When the point defect v_As^0 (site 4 of 5) in ordered In0.2Ga0.2Al0.6As (Cm) (30-atom cell) is calculated with RS-DDH (remark: doubtful: a missing or small moment may come from starting with too little spin, or none), the calculated width of the largest electronic gap close to E$_F$ is 0.770 eV, the total magnetization of the cell is 0.000 μB and the largest on-site spin moment is 0.000 μB.